{"formula": "ordered Ti0.5Hf0.5O2", "sg": "I4_1/a, tetragonal", "case": "same cell size and shape as TiGeO4", "measured": "Ti0.5Hf0.5O2 (orthorhombic, Pbcn): optical gap 3.42 eV (film, annealed, indirect allowed transition, XPS Hf:Ti 0.38:0.62, optical absorption)", "xc": "HSE06 hybrid DFT", "calculated bandgap energy [eV]": 5.25}
{"formula": "Al5N2PAs2", "sg": "R3m, rhombohedral", "case": "8 GPa", "xc": "PBE0", "calculated bandgap energy [eV]": 0.40}
{"formula": "tetragonal GaAgS2", "case": "(110)-plane biaxial strain: -1.5%", "measured": "unstrained GaAgS2 (chalcopyrite, I-42d): band gap 2.76 eV", "xc": "HSE06 hybrid DFT", "calculated bandgap energy [eV]": 2.29}
{"formula": "Ag2InGaSSe3", "sg": "P1", "xc": "r²SCAN+rVV10", "calculated bandgap energy [eV]": 0.89}
{"formula": "W2Mo2S7Se", "sg": "P3m1", "case": "+0.75% biaxial strain in the (0001) plane", "xc": "HSE06+D3(BJ)", "calculated bandgap energy [eV]": 0.99}
{"formula": "CsBeBrCl2", "sg": "Cc", "case": "+2.4% uniaxial strain along [100], other dimensions held", "xc": "HSE06 hybrid DFT", "calculated bandgap energy [eV]": 6.33}
{"formula": "MgPb3Se2Te2", "sg": "R3m, rhombohedral", "case": "same cell size and shape as Pb3CdSe2Te2", "xc": "DFT (PBEsol)", "calculated bandgap energy [eV]": 0.50}
{"formula": "IrCa2H5", "sg": "I4mm, tetragonal", "xc": "DFT (PBEsol)", "calculated bandgap energy [eV]": 0.76}
{"formula": "Ti2TaHfN4", "sg": "Cmmm, orthorhombic", "xc": "HISS", "calculated bandgap energy [eV]": 0.00}
{"formula": "ZrSrN2", "sg": "R-3m, rhombohedral", "xc": "HSE03", "calculated bandgap energy [eV]": 0.98}
{"formula": "Ga2CuAgSeSTe2", "sg": "P1, triclinic", "xc": "optB88-vdW+U", "calculated bandgap energy [eV]": 0.49}
{"formula": "Al3GaN3P", "sg": "Amm2, orthorhombic", "case": "10 GPa", "xc": "LAK", "calculated bandgap energy [eV]": 0.18}